Computed values

| Compound | Space group | Method | Result | expt. |
|---|---|---|---|---|
| Tl2PbSnF6 | P1 | r2SCAN+rVV10 | theoretical density 7.59 g/cm^3; cohesive energy 3.92 eV per atom | - |
| Re2N | P63/mmc | r²SCAN | theoretical density 18.74 g/cm^3; energy above the lowest-energy combination of other phases 41 meV atom⁻¹; cohesive energy 6.68 eV per atom; D(EF) 0.33 per eV per atom | - |
| FeScO3 | Pnma | r2SCAN+U | theoretical density 4.79 g/cm^3; energy above the lowest-energy combination of other phases 49 meV atom⁻¹ | - |
| BaNiS2 | P4/nmm | r²SCAN | theoretical density 4.82 g/cm^3; energy above the lowest-energy combination of other phases 22 meV atom⁻¹; cohesive energy 4.58 eV per atom; D(EF) 0.30 per eV per atom | density 4.94 g/cm³ (tetragonal, single crystal, directly measured density) |